Computed values

formula	symmetry	system	method	principal ¹³C hyperfine value (smallest in size) [MHz]	principal ¹³C hyperfine value (middle in size) [MHz]	principal ¹³C hyperfine value (largest in size) [MHz]	core-polarization part of the isotropic ¹³C hyperfine coupling [MHz]
4H-SiC	-	Mg_Si–B_C, 4H polytype, charge -2, spin 1/2, on the quasi-cubic site of C and the quasi-cubic site of Si, about C3v symmetry, nucleus: C with 3 Si at 1.81 to 1.82 Å and 1 Mg at 2.07 Å, 3.43 Å from the atom with the most spin, mean of 3 alike	HSE06 hybrid DFT	9.12	9.14	16.8	-2.30
C	Fd-3m	Hg on C's site, charge +1, spin 3/2, about Td symmetry, nucleus: C with 3 C at 1.49 Å and 1 Hg at 1.94 Å, with the most spin, mean of 4 alike	HSE06 hybrid DFT	1.14	1.14	51.3	-21.0